First-principles data

Within r²SCAN, D019 trinickel aluminide is found to have a magnetic moment per atom of 0.20 μ_B/atom. Experimentally, Ni3Al (Pm-3m) has a saturation moment per atom of 0.0563 μB (magnetization measurement).
A neutral Ga interstitial in Mg3Y3Au2Ga (P-62m) (27-atom cell) was studied in r2SCAN+SOC, where its D(E) averaged from about 0.4 eV below to about 0.4 eV above E_F equals 0.513 states/eV per atom.
Within HSE12, a (010)-cut slab of Rb2NiS2 (about 11 Å thick (on the ordered crystal's own axes), with O for the outermost S) is found to have a calculated E_g^dir of 1.254 eV.
Within BEEF-vdW, the Pb_In defect (8-fold site) in La3Zn8In3 (C2/m) (1 in 6) (remark: doubtful: it includes the strain energy of another functional's geometry) is found to have an energy of substitution of 0.26 eV.
Hf6MnVN2 (Amm2) was studied in LDA, where its magnetic moment per atom equals 0.30 μ_B/atom.
The Ni_Rh defect in Sc4RhCo2Zn (R-3m) (1 in 4) was studied in PBEsol, where its energy of substitution equals 1.00 eV.
Pu2Ni2Sn(1 0 0) (P4/mbm) (3.5 Å film) was studied in PBEsol+SOC (remark: not the ground state), where its specific surface energy equals 1.53 J/m2.
LiYbCu2P2(10-10) (P-3m1) (6.8 Å film) was studied in r²SCAN (remark: doubtful), where its electron work function equals 4.85 eV.
A vanadium dopant on a niobium site in a sheet of niobium oxide dibromide (1 in 8) was studied in PBEsol, where its energy of substitution equals 0.78 eV.
Within r²SCAN, Ga3PAs2(1 1 0) (C2221) (10.6 Å film) is found to have an ionisation energy of 5.13 eV.
Within r²SCAN, SrCuO2 (P21/m) is found to have a D(E) averaged from about 0.4 eV below to about 0.4 eV above E_F of 0.171 states/eV per atom.
Within HSE06, CsGeSbBr6(11-20) (P312) (7.2 Å film) is found to have an ionisation energy of 6.73 eV.